DFT results

1. trigonal AlGa₃N₄ [No. 156], +3% biaxial strain in the (0001) plane: GGA-PBEsol total energy per atom referenced to zero strain 25.46 meV per atom, mean biaxial stress (tension positive) 11.60 GPa
2. tetragonal Nb₂SrBaO₆ [No. 123], +2% biaxial strain in the (100) plane: GGA-PBE (remark: doubtful) total energy per atom referenced to zero strain 12.09 meV per atom
3. α-Ga₂O₃ [No. 167], +2% biaxial strain in the (0001) plane, other dimensions held: GGA-PBEsol total energy per atom referenced to zero strain 12.34 meV per atom, mean biaxial stress (tension positive) 10.18 GPa
4. trigonal PtKS₆I [No. 149], -1.5% biaxial strain in the (10-10) plane: GGA-PBEsol total energy per atom referenced to zero strain 1.445 meV per atom, mean biaxial stress (tension positive) -0.498 GPa
5. Mo2STe3 [P3m1], +1% biaxial strain in the (0001) plane: rev-vdW-DF2 total energy per atom referenced to zero strain 2.250 meV per atom, mean biaxial stress (tension positive) 1.650 GPa
6. soda niter (NaNO₃), +1% uniaxial strain along [11-20]: r2SCAN meta-GGA total energy per atom referenced to zero strain 0.106 meV per atom, uniaxial stress (+ tensile, − compressive) 0.413 GPa
7. hexagonal SnCdTi₄C₂ [No. 187], +1.2% biaxial strain in the (0001) plane: PET-OMAD-S (machine-learned potential) total energy per atom referenced to zero strain 3.399 meV per atom, mean biaxial stress (tension positive) 3.084 GPa
8. orthorhombic MoWO₆ [No. 25], -2% biaxial strain in the (010) plane: PET-OMat-S (machine-learned potential) total energy per atom referenced to zero strain 15.57 meV per atom, mean biaxial stress (tension positive) -9.330 GPa
9. hexagonal CuBa [No. 194], +2.4% biaxial strain in the (11-20) plane: PET-MAD-S 1.6 (machine-learned potential) total energy per atom referenced to zero strain 4.436 meV per atom, mean biaxial stress (tension positive) 0.831 GPa
10. trigonal Bi₇AsSe₄ [No. 156], +4.5% shear strain between [1-100] and [0001]: PBE+D3(BJ) (remark: doubtful) total energy per atom referenced to zero strain 2.668 meV per atom
11. monoclinic AlGaIn₆N₈ [No. 6], -1% biaxial strain in the (001) plane: GGA-PBE total energy per atom referenced to zero strain 2.520 meV per atom, mean biaxial stress (tension positive) -2.619 GPa
12. cubic SnSi₃C₄ [No. 215], -1% uniaxial strain along [111]: PET-MAD-S 1.6 (machine-learned potential) total energy per atom referenced to zero strain 1.677 meV per atom, uniaxial stress (+ tensile, − compressive) -4.595 GPa
13. orthorhombic Na₂SiO₃ [No. 36], +2.4% biaxial strain in the (010) plane, other dimensions held: PBEsol+D3 total energy per atom referenced to zero strain 6.637 meV per atom, mean biaxial stress (tension positive) 3.307 GPa
14. orthorhombic Mo₅WNb [No. 42], +1.6% uniaxial strain along [001], other dimensions held: PET-OMAD-S (machine-learned potential) total energy per atom referenced to zero strain 4.412 meV per atom, uniaxial stress (+ tensile, − compressive) 5.506 GPa
15. β-TaNO [No. 14], -3.6% uniaxial strain along [001], other dimensions held: GGA-PBE total energy per atom referenced to zero strain 21.57 meV per atom, uniaxial stress (+ tensile, − compressive) -17.63 GPa
16. Ga3AlAs4 [I-42m], +1.5% biaxial strain in the (100) plane, other dimensions held: PET-OMat-S (machine-learned potential) total energy per atom referenced to zero strain 4.505 meV per atom, mean biaxial stress (tension positive) 1.978 GPa
17. trigonal Cd₃SSeTe [No. 156], -1% biaxial strain in the (11-20) plane: GGA-PBEsol total energy per atom referenced to zero strain 1.460 meV per atom, mean biaxial stress (tension positive) -0.720 GPa
18. rhombohedral Ba₂OTe [No. 166], +1.5% biaxial strain in the (11-20) plane, other dimensions held: GGA-PBE total energy per atom referenced to zero strain 3.295 meV per atom, mean biaxial stress (tension positive) 1.176 GPa
19. ScCu2 [I4/mmm], -0.8% biaxial strain in the (001) plane: PET-MAD-S 1.6 (machine-learned potential) total energy per atom referenced to zero strain 0.834 meV per atom, mean biaxial stress (tension positive) -1.124 GPa
20. trigonal SnCa₃I₈ [No. 156], -0.5% biaxial strain in the (0001) plane: DFT-LDA total energy per atom referenced to zero strain 0.227 meV per atom, mean biaxial stress (tension positive) -0.194 GPa
21. hexagonal AlGaIn₂O₆ [No. 187], +1.5% uniaxial strain along [11-20]: DFT-LDA total energy per atom referenced to zero strain 1.443 meV per atom, uniaxial stress (+ tensile, − compressive) 2.915 GPa
22. monoclinic InScN₂ [No. 12], -0.8% biaxial strain in the (001) plane: GGA-PBE total energy per atom referenced to zero strain 1.791 meV per atom, mean biaxial stress (tension positive) -2.789 GPa
23. hexagonal Sn₃C₂Ge [No. 186], +3% biaxial strain in the (11-20) plane: PET-OMAD-S (machine-learned potential) total energy per atom referenced to zero strain 14.72 meV per atom, mean biaxial stress (tension positive) 3.912 GPa
24. rhombohedral Cu₄Ni₂Pt [No. 160], +2% uniaxial strain along [0001]: PET-OMat-S (machine-learned potential) total energy per atom referenced to zero strain 3.338 meV per atom, uniaxial stress (+ tensile, − compressive) 4.374 GPa
25. trigonal Ga₄Tl₄S₃Se₅ [No. 156], -2% biaxial strain in the (0001) plane: PET-MAD-S 1.6+D3(BJ) (machine-learned potential) total energy per atom referenced to zero strain 6.201 meV per atom, mean biaxial stress (tension positive) -1.940 GPa
26. α-Ti [P63/mmc], +1.5% uniaxial strain along [0001]: PET-OMAD-S (machine-learned potential) total energy per atom referenced to zero strain 1.654 meV per atom, uniaxial stress (+ tensile, − compressive) 2.080 GPa
27. trigonal ZrSiC₂ [No. 156], -1.6% biaxial strain in the (0001) plane: PET-OMat-S (machine-learned potential) total energy per atom referenced to zero strain 7.222 meV per atom, mean biaxial stress (tension positive) -5.545 GPa
28. trigonal GaInN₂ [No. 156], -1.2% biaxial strain in the (0001) plane: MACE-MPA-0 (machine-learned potential) total energy per atom referenced to zero strain 3.047 meV per atom, mean biaxial stress (tension positive) -2.981 GPa
29. orthorhombic TiFe₂O₅ [No. 63], +3% biaxial strain in the (100) plane: CHGNet 0.3.0 (machine-learned potential) total energy per atom referenced to zero strain 9.736 meV per atom, mean biaxial stress (tension positive) 3.902 GPa
30. rhombohedral Co₃RuSi₄ [No. 146], +1% biaxial strain in the (0001) plane: MACE-MPA-0 (machine-learned potential) total energy per atom referenced to zero strain 2.804 meV per atom, mean biaxial stress (tension positive) 3.878 GPa
31. SnPbO3 [Amm2], -1.2% biaxial strain in the (001) plane: AM05 total energy per atom referenced to zero strain 3.274 meV per atom, mean biaxial stress (tension positive) -3.113 GPa
32. BaSrTi2O6 [Amm2], +2.4% biaxial strain in the (001) plane: GGA-PBEsol total energy per atom referenced to zero strain 15.00 meV per atom, mean biaxial stress (tension positive) 7.815 GPa